Simulation summary

DFT (LDA) predicts that Sr3OS2 [No. 164] has a lowest zone-center optical phonon frequency (negative if imaginary) of 89.61 1/cm.
rVV10 gives Ti3Te4 [No. 166] a lowest zone-center optical phonon frequency (negative if imaginary) of 35.83 1/cm.
DFT-PBEsol predicts that Pd3Zn [No. 221] (+1.5% biaxial strain in the (001) plane) has a lowest zone-center optical phonon frequency (negative if imaginary) of 129.0 1/cm.
DFT-PBEsol gives LiYSe2 [No. 141] a lowest zone-center optical phonon frequency (negative if imaginary) of 74.15 1/cm.